{"compound": "InGaZnO4", "space_group": "P2/m", "system": "nitrogen interstitial defect, Ga and Zn ordered in rows, charge +2, spin 1/2, about Cs symmetry, nucleus: In with 6 O at 2.11 to 2.23 Å, 4.46 Å from the atom with the most spin, mean of 2 alike", "method": "PBEsol on HSE06 geometries", "remark": "the sign means little, as η is near 1", "¹¹⁵In nuclear quadrupole coupling constant [MHz]": 174}
{"compound": "gas-phase dissociative ionization e⁻ + ZnMe(O2CH) → ZnMe⁺ + O2CH + 2 e⁻", "method": "r²SCAN-D4//ωB97X-D3(BJ)", "remark": "not checked against measurements", "thermochemical threshold at 0 K [eV]": 11.76}
{"compound": "clean Ag(111)", "system": "ordered monolayer of the carboxylic acid C13H26O2 (R-COOH → RCOO* + ½ H2, R = dodecyl), Γ = 4.63 molecules nm⁻², 1/cell", "method": "BEEF-vdW on rev-vdW-DF2 geometries", "remark": "not checked against measurements", "energy change per molecule on reaction of the gas with the uncoated surface (negative if energy is released) [eV]": -0.75, "work function of the bare surface [eV]": 4.65}
{"compound": "Ti3Al", "space_group": "P6_3/mmc", "system": "randomly distributed substitutional Al on Ti sites, defect-to-lattice-site ratio 6.2:100, corresponding to 8% of the titanium positions", "method": "DFT-PBEsol", "minimum interatomic distance r_min for Al-Al pairs [Å]": 2.77, "d_min(Al–Ti) [Å]": 2.73, "minimum interatomic distance r_min for Ti-Ti pairs [Å]": 2.72}
{"compound": "otherwise H-covered Si(110)", "system": "band of the Si-H stretch of SiH bonded to three Si (one mode per cell) at the reacting site after the step SiH3* → SiH* + H2(g) (at two bonded surface atoms (Ge-SiH3 and Ge-H)), 1.3 nm² cell", "method": "rev-vdW-DF2", "remark": "the product may have lower forms", "bond length averaged over the stretching bonds [Å]": 1.505}
{"compound": "parallel-stacked bilayer MoS2 along the AbA BcB → AbA CaC sliding path", "system": "4 GPa pressure applied perpendicular to the layers, first letter is the lowest site, anion sites in capitals", "method": "r²SCAN+rVV10", "remark": "not checked against measurements", "2D elastic coefficient C11 for an individual layer [N/m]": 144.5, "2D elastic coefficient C12 for an individual layer [N/m]": 36.0}
{"compound": "amorphous mixed oxide of indium, gallium and zinc in the atomic proportions 3:2:1", "system": "O atom (neighbours Ga at 1.90 Å (which has 4 O), In at 2.14 Å (5 O), In at 2.19 Å (6 O); 3.43 Å from the defect) at an O vacancy (charge +1; the missing O was bonded to 1 In, 1 Ga and 2 Zn; nearest metals Ga at 1.9 Å, Zn at 2.2 Å, Zn at 2.2 Å, In at 2.4 Å and In at 3.5 Å)", "method": "DFT (r2SCAN)", "remark": "not checked against measurements; a learned potential made the glass; it may ionize in a larger cell; this form is never the stable one in HSE06", "isotropic ¹⁷O hyperfine constant a_iso [MHz]": -71.0, "¹⁷O hyperfine coupling Axx (smallest-magnitude principal value) [MHz]": -57.0, "¹⁷O hyperfine tensor eigenvalue of second-largest magnitude [MHz]": -57.0, "largest-magnitude principal value of the ¹⁷O hyperfine tensor [MHz]": -100}
{"compound": "an isolated pair of neutral K and Bi atoms", "system": "lowest electronic state found, spin-unrestricted", "method": "scalar-relativistic ωB97M-V", "remark": "unlike r2SCAN's", "difference between the numbers of majority- and minority-spin electrons at 0.9 Å": 0.00}
{"compound": "gaseous Mn(iPr-amd)", "system": "name: (N,N'-diisopropylacetamidinato)manganese", "method": "PBE0-D3(BJ)//ωB97X-D3(BJ)", "remark": "the quintet is spin-contaminated, so the true gap may differ much", "ΔE_elec (quintet minus septet) [eV]": 0.64}
{"compound": "In2O3 (amorphous)", "system": "O atom (bonded to 4 In at 2.09 to 2.33 Å), sample 1, generated by quenching, no defect introduced", "method": "HSE06 on r²SCAN geometries", "remark": "such values missed their lab check; a learned potential made the glass", "¹⁷O quadrupolar coupling constant C_Q [MHz]": 1.29}
{"compound": "non-defective In–O linkage near the a-SiO2/a-InGaZnO4 heterointerface (model 2)", "system": "0.4 Å into the amorphous SiO2 from interface 1, total charge 0, reaction: among the atoms of In-O + HCl, a step that breaks In-O, In-O and In-O and forms In-O, In-O, In-Cl and Zn-O", "method": "HISS + transition-state theory with a kT/h prefactor", "remark": "one path at one site in one model; a more direct path may be much lower; an end point may not be fully relaxed; may include a change elsewhere in the stack; more than one step, with one saddle converged; not checked against measurements", "log10 of the forward rate per second (at 125 °C)": 3.7, "log10 of the forward rate per second (at 400 °C)": 7.7}
{"compound": "gaseous BMe(NEt2)", "system": "name: (diethylamido)(methyl)boron", "method": "CCSD(T)//ωB97X-D3(BJ)", "remark": "not checked against measurements", "VIE [eV]": 6.82, "IP_ad [eV]": 5.45}
{"compound": "AlN", "system": "boron-for-aluminum substitution, lowest-energy configuration for each charge state", "method": "hybrid DFT (HSE06)", "remark": "not checked against measurements", "lowest diagonal component of the elastic dipole tensor in its principal axes, for charge state +1 and a Fermi level at the valence band edge (positive if it swells the crystal) [eV]": -12.8, "intermediate principal value of the force dipole tensor (elastic dipole, positive for dilation of the crystal) in the +1 charge state, EF at the valence band top [eV]": -7.9, "highest principal component of the elastic dipole tensor, P_max (charge state +1, Fermi level at the valence band maximum, positive for expansion of the host) [eV]": 1.1}
{"compound": "slab model of the orthorhombic Pbcn Hf0.5Zr0.5O2 (010) surface (free-standing, 6 cation layers)", "system": "indices based on a 4.9 × 5.7 × 5.2 Å unit cell, layered Hf/Zr ordering, 1 adsorbed H2O per face, 26 Å² surface cell", "method": "r²SCAN+rVV10", "remark": "not checked against measurements; it may have no barrier to the lower form; sensitive to the arrangement of H; only metastable", "average bond length of 2-fold coordinated O at the surface with the lower vacuum level [Å]": 1.96, "⟨q_Bader⟩ of O bound to 2 cations at the lower-E_vac surface [e]": -1.25, "average bond length of 3-fold coordinated O at the surface with the lower vacuum level [Å]": 2.10, "⟨q_Bader⟩ of O bound to 3 cations at the lower-E_vac surface [e]": -1.34, "average bond length d of OH with 1 cation neighbor on the lower-vacuum-level side [Å]": 2.00, "average partial charge (Bader) on OH attached to 1 cation on the face where the vacuum level is lower [e]": -0.66}
{"compound": "HO2⁻ in water", "system": "singlet, protonated at O; ligand, in any protonation state: peroxide", "method": "ωB97M-V/SMD//B3LYP-D4 with no outer waters", "IAO charge on the most negative donor atom [e]": -0.85, "q_IAO(most positive H) [e]": 0.394}
{"compound": "reaction Co(Cp)* → Co(cyclo[CCHCHCHCH])* + H* on Co/Si-terminated CoSi(100) precovered with 13.7 Si per nm²", "system": "1.17 nm² of surface per periodic cell", "method": "harmonic transition-state theory on optB88-vdW//rev-vdW-DF2", "remark": "the same calculation in rev-vdW-DF2 missed its lab check on clean surfaces' barriers; the surface itself rearranges; the layer rearranges into a higher form than its reference, and a lower one may exist", "log₁₀ of the forward rate constant kf (s⁻¹) at 200 °C": -6.3, "log₁₀ of the forward rate constant kf (s⁻¹) at 300 °C": -3.0, "log₁₀ of the forward rate constant kf (s⁻¹) at 400 °C": -0.7}